{"compound": "MgZn2O3", "space_group": "C2", "system": "C2 order with 50% unlike pairs", "method": "rigid-ion Morse (force field)", "total energy with respect to the C2 configuration with 56% unlike-atom pairs [meV per atom]": -0.188}